Computed values

1. N$_{2}$H$_{4}$* → 2 NH$_{2}$* on Cu(111): r2SCAN+rVV10//rev-vdW-DF2 (remark: the same calculation in rev-vdW-DF2 missed its lab check) activation energy from the adsorbed reactant 0.75 eV, TS energy vs. gas-phase reactant -0.24 eV